First-principles data

Task: estimate the r2SCAN result for Al-doped Pbcn HfO2 (6.25 cat.% Al) with compensating O vacancies on 1.56% of O sites (coherent with the (001) plane of the polar phase at -2% biaxial strain, in its own most stable orientation, one SQS supercell (Hf30Al2O63)) (remark: not checked against measurements).
Answer: energy relative to the polar orthorhombic Pca2_1 film -19.7 meV per formula unit

Task: estimate the r2SCAN+rVV10 result for monoclinic (P21/c) ZrO2 with Sc on 6.25% of the cation sites and compensating vacancies on 1.56% of the O sites (clamped to the polar phase's (001) plane at +1% biaxial strain, in its own lowest orientation, one quasi-random Zr30Sc2O63 cell) (remark: not checked against measurements).
Answer: energy relative to the polar orthorhombic Pca2_1 film -34.1 meV per formula unit

Q: What does r2SCAN give for Ce-doped polar orthorhombic HfO2 (Pca2₁) with Ce on 6.25% of cation sites (coherent with the (111) plane of the polar phase at -3% biaxial strain, in its own most stable orientation, one SQS supercell (Hf30Ce2O64)) (remark: not checked against measurements)?
A: The energy relative to the polar orthorhombic Pca2_1 film is -0.9 meV per formula unit.

Q: What does LDA give for Ge-doped monoclinic Hf0.5Zr0.5O2 (P21/c) with 6.25% of cation sites substituted (coherent with the (111) plane of the polar phase at -1% biaxial strain, in its own most stable orientation, one SQS supercell (Hf15Zr15Ge2O64)) (remark: not checked against measurements; the monoclinic phase is strongly distorted)?
A: The energy relative to the polar orthorhombic Pca2_1 film is 7.1 meV per formula unit.

Q: What does r2SCAN+rVV10 give for monoclinic (P21/c) Hf0.5Zr0.5O2 with Gd on 6.25% of the cation sites and compensating vacancies on 1.56% of the O sites (clamped to the polar phase's (111) plane at +2% biaxial strain, in its own lowest orientation, one quasi-random Hf15Zr15Gd2O63 cell) (remark: not checked against measurements)?
A: The energy relative to the polar orthorhombic Pca2_1 film is 3.4 meV per formula unit.

Task: estimate the HSE06 on r2SCAN+rVV10 geometries result for polar Pca2₁ Hf0.5Zr0.5O2 containing Ca on 3.12% of cation sites together with compensating O-site vacancies on 1.56% of O sites (coherent with the (001) plane of the polar phase at 0% biaxial strain, in its own most stable orientation, one SQS supercell (Zr16Hf15CaO63)) (remark: not checked against measurements).
Answer: energy relative to the polar orthorhombic Pca2_1 film 0.0 meV per formula unit

Task: estimate the LDA result for antipolar orthorhombic (Pbca) HfO2 doped with 3.12 cat.% Ca, charge-compensated by oxygen vacancies on 1.56% of the O sites (coherent with the (001) plane of the polar phase at -2% biaxial strain, in its own most stable orientation, one SQS supercell (Hf31CaO63)) (remark: not checked against measurements).
Answer: energy relative to the polar orthorhombic Pca2_1 film -48.4 meV per formula unit

Task: estimate the r2SCAN result for antipolar orthorhombic (Pbca) ZrO2 doped with 6.25 cat.% Y, charge-compensated by oxygen vacancies on 1.56% of the O sites (coherent with the (111) plane of the polar phase at 0% biaxial strain, in its own most stable orientation, one SQS supercell (Zr30Y2O63)) (remark: not checked against measurements).
Answer: energy relative to the polar orthorhombic Pca2_1 film -5.2 meV per formula unit

Q: What does PBEsol give for polar Pca2₁ HfO2 containing Sr on 3.12% of cation sites together with compensating O-site vacancies on 1.56% of O sites (coherent with the (111) plane of the polar phase at -1% biaxial strain, in its own most stable orientation, one SQS supercell (Hf31SrO63)) (remark: not checked against measurements)?
A: The energy relative to the polar orthorhombic Pca2_1 film is 0.0 meV per formula unit.

Q: What does PBEsol give for Pca2₁ ZrO2 (epitaxially strained to the (111) plane of the polar phase at +2% biaxial strain, in its own lowest-energy orientation) (remark: not checked against measurements)?
A: The energy relative to the polar orthorhombic Pca2_1 film is 0.0 meV per formula unit.

Task: estimate the HSE06 on r2SCAN+rVV10 geometries result for Ti-substituted Pbca ZrO2 (antipolar orthorhombic), Ti/(all cations) = 6.25% (coherent with the (111) plane of the polar phase at 0% biaxial strain, in its own most stable orientation, one SQS supercell (Zr30Ti2O64)) (remark: not checked against measurements).
Answer: energy relative to the polar orthorhombic Pca2_1 film 0.3 meV per formula unit

Task: estimate the HSE06 on r2SCAN+rVV10 geometries result for polar orthorhombic (Pca21) ZrO2 with Ba on 3.12% of the cation sites and compensating vacancies on 1.56% of the O sites (clamped to the polar phase's (001) plane at 0% biaxial strain, in its own lowest orientation, one quasi-random Zr31BaO63 cell) (remark: not checked against measurements).
Answer: energy relative to the polar orthorhombic Pca2_1 film 0.0 meV per formula unit